Calculated properties

[r²SCAN] AgCsCl2 (Pa-3): heat of formation = -1.4 eV atom⁻¹